First-principles data

At the PET-OMat-S (machine-learned potential) level, monoclinic Al2GaInP4 in Pm (Pm ordered phase, 46% dissimilar pairs) shows an energy relative to the Pm order with 62% unlike pairs of 1.454 meV/atom.

According to GGA-PBE, monoclinic In4NPAs2 in Cm has an energy relative to the Pm order with 62% unlike pairs of 14.80 meV/atom.